Computed values

compound, symmetry, system, method, result
MnO2, Fd-3m, "metal: Li, role: cathode, start: crystal", r2SCAN+U, lithium storage capacity with a lower cutoff voltage of 1.5 V 308 mAh/g; volume change on Li uptake down to 1.5 V 13 %
Cl7GaPb2, Pmn21, -, r2SCAN with spin-orbit coupling, spin splitting at the top of the valence band with the r2SCAN meta-GGA 0.000 meV; valence-band-edge Rashba constant calculated with r²SCAN 0.01 eV Å; conduction-band-edge spin splitting calculated with r²SCAN 37 meV; valley splitting energy at the top of the valence band with the r2SCAN meta-GGA 0.000 meV
CdCl3In, Pm-3m, -, r2SCAN+rVV10, cell volume per atom 27 Å3/atom
Mo2NiCuP4, P-3m1, -, r²SCAN, theoretical band gap 0.0 eV